Computed values

cubic Laves phase YRh2, r²SCAN geometry
functional: HSE06
ballistic-limit conductance per cross-sectional area, current crossing the (001) plane: 0.478 ×10¹⁵ S/m²
ballistic-limit conductance per cross-sectional area, current crossing the (110) plane: 0.474 ×10¹⁵ S/m²
ballistic-limit conductance per cross-sectional area, current crossing the (111) plane: 0.463 ×10¹⁵ S/m²